Computed values

I<sub>8</sub>BrCl<sub>3</sub> [P1] was studied in HSE06+D3(BJ), where its volume equals 38.3 Å³/atom.